Calculated properties

ordered Cd0.2Mg0.4Zn0.4Se (No. 160) | r2SCAN+SOC | computed band gap: 1.71 eV
ordered AlP0.8Sb0.2 (No. 160), at the lattice parameters of Al5As4Sb | HSE06 | computed smallest direct gap: 1.260 eV
ordered LiTaSe0.5S1.5 (No. 156), uniaxial strain ∥ [1-100]: +0.75% | HISS | computed smallest direct gap: 1.742 eV
InSb2Te (P-1), -1.5% biaxial strain in the (010) plane, other dimensions held | PBEsol | computed band gap: 0.00 eV
MoTi5N6 (No. 123) | PBEsol | lowest optical phonon at the zone centre (negative if imaginary): 86.58 cm⁻¹
ordered PtSe1.5Te0.5 (No. 156), pressure: 2 GPa | r2SCAN+D3(BJ) | lowest optical phonon at the zone centre (negative if imaginary): 42.67 cm⁻¹
GaAl3BSb5 (No. 160) | r2SCAN (remark: without LO-TO splitting) | highest zone-center phonon: 554 cm⁻¹
Cu2GaScS4 (No. 121), at the lattice parameters of Cu2GaAlS4 | HSE06 | computed band gap: 2.34 eV
ordered AuMg0.5Zn0.5 (No. 123) | HSE06 | density of states within about 0.2 eV of the Fermi level: 0.209 states/eV per atom | shear modulus (Hill average): 33.88 GPa | Young's modulus (Hill average): 91.57 GPa | elastic constant C11: 122.4 GPa | elastic constant C12: 92.49 GPa | elastic constant C13: 93.34 GPa
Ba3Se2Te (P-3m1) | PET-OMAD-S (machine-learned potential) | shear modulus (Hill average): 19.28 GPa | Young's modulus (Hill average): 48.90 GPa | elastic constant C11: 59.14 GPa | elastic constant C12: 19.84 GPa | elastic constant C13: 26.75 GPa | elastic constant C33: 51.55 GPa
InGa4As4Bi (Imm2) | PET-MAD-S 1.6 (machine-learned potential) | formation energy: -0.31 eV per atom
K2HgSiSe4 (No. 121), uniaxial strain ∥ [001]: -1.2% | PET-MAD-S 1.6 (machine-learned potential) | volume: 27.3 Å³ per atom
Mg2Hg2RhNi (No. 5) | r2SCAN | longitudinal speed of sound in a polycrystal: 4.067 km/s | transverse speed of sound in a polycrystal: 2.205 km/s | elastic Debye temperature: 272.7 K
Pb3GeO8 (No. 148) | HISS+SOC | computed band gap: 0.93 eV
CdAsP (No. 24) | PBEsol | volume: 23.0 Å³ per atom
ordered Si0.5Ge0.25Sn0.25 (No. 8) | r2SCAN | density of states within about 0.2 eV of the Fermi level: 0.325 states/eV per atom | mean Fermi velocity: 9.164 10⁵ m/s | Drude plasma energy (mean over directions): 6.882 eV | resistivity times mean free path, ρλ (mean over directions): 11.52 10⁻¹⁶ Ω m²